First-principles data

coplanar N_Se–V_Se defect pair in 2D 2H-WSe2 (free-standing monolayer)
functional: HSE06
remark: not checked against measurements
formation energy when neutral (from N2 gas and solid Se): 4.48 eV

NiAl (Pm-3m), Ti on Ni's site
functional: PBEsol + defect scattering theory
remark: not checked against measurements; it's magnetic in only some functionals
residual resistivity in the dilute limit: 18.9 μΩ cm per at.%

bare cubic TaN(100), distorted, etch step *NH + HCl(g) → Cl (on 1 Ta) + *NH-H (HCl splitting its H-Cl bond; once the site has reacted with 1 HCl), 1.54 nm² supercell
functional: transition-state theory on r2SCAN+rVV10
remark: not checked against measurements; a barrierless path may exist; the ideal slab's distortion is peculiar to this cell
log10 of the rate of crossing the barrier in s⁻¹ (from the gas at 1 Torr, per free site, 25 °C): 5.0
log10 of the rate of crossing the barrier in s⁻¹ (from the gas at 1 Torr, per free site, 250 °C): 4.1
log10 of the rate of crossing the barrier in s⁻¹ (from the gas at 1 Torr, per free site, 600 °C): 3.7
log10 of the rate constant of crossing the barrier in s⁻¹ (from the adsorbed state, 25 °C): 8.5
log10 of the rate constant of crossing the barrier in s⁻¹ (from the adsorbed state, 250 °C): 9.9
log10 of the rate constant of crossing the barrier in s⁻¹ (from the adsorbed state, 600 °C): 10.6

gallium(III) phosphide, Zn in an interstitial position, q = +2, without phonon-carrier scattering
functional: r2SCAN + T-matrix and Boltzmann transport
remark: this method missed its lab check on dopants that give free carriers; the defect's scattering is probably a little low
lattice thermal conductivity at 300 K (1e17 defects/cm³): 103 W/(m K)
lattice thermal conductivity at 300 K (1e18 defects/cm³): 98.7 W/(m K)
lattice thermal conductivity at 300 K (1e19 defects/cm³): 75.2 W/(m K)
lattice thermal conductivity at 300 K (1e20 defects/cm³): 38.7 W/(m K)
lattice thermal conductivity at 300 K (1e21 defects/cm³): 17.4 W/(m K)

pristine Rh(111) surface, reaction OMe* → O* + CH3* (ligand's decomposition on a metal; following MeOH → OMe* + H), 0.99 nm² supercell
functional: rev-vdW-DF2//r2SCAN+rVV10
remark: not checked against measurements; its electronic state is in doubt; r2SCAN+rVV10's magnetism here may be an artefact
reaction energy: 0.05 eV
reaction energy (to the product, at the best site found): -0.17 eV

magnesia, Se substitutional on O
functional: r2SCAN
distance from the Se atom to its nearest neighbour, O (charge +4): 1.79 Å
displacement of the Se atom from the lattice site (charge +4): 1.52 Å

gas-phase reaction ZnMe(NHMe) → ZnHMe + HN=CH2
functional: ωB97M-V//PBE0-D3(BJ)
remark: not checked against measurements
activation enthalpy at 298 K (one step): 177.8 kJ/mol
Gibbs energy of activation at 298 K and 1 bar (one step): 183 kJ/mol
Gibbs energy of activation at 500 K and 1 bar (one step): 186 kJ/mol
Gibbs energy of activation at 700 K and 1 bar (one step): 188 kJ/mol

aluminum (Fm-3m), Ir solute–vacancy exchange jump into a neighboring Al site, jump distance 2.83 Å, fractional displacement (0, 0.5, 0.5)
functional: PBEsol
remark: not checked against measurements
energy barrier: 1.47 eV